Task: estimate the r2SCAN+rVV10 result for OSb₃Sr₄Tl (I4/mcm).
Answer: electric field gradient Vzz at O -0.20 ×10²¹ V/m², quadrupole asymmetry parameter for oxygen 0.00, modulus of the oxygen nuclear quadrupole coupling e²Qq/h 0.124 MHz and maximum oxygen nuclear quadrupole resonance (NQR) frequency 0.037 MHz

Task: estimate the r2SCAN meta-GGA result for HfFeAl (Imma).
Answer: electric field gradient Vzz at Hf 4.15 ×10²¹ V/m², quadrupole asymmetry parameter for hafnium 0.61, modulus of the hafnium nuclear quadrupole coupling e²Qq/h 338 MHz, maximum hafnium nuclear quadrupole resonance (NQR) frequency 69.6 MHz, electric field gradient Vzz at Fe -2.60 ×10²¹ V/m² and quadrupole asymmetry parameter for iron 0.17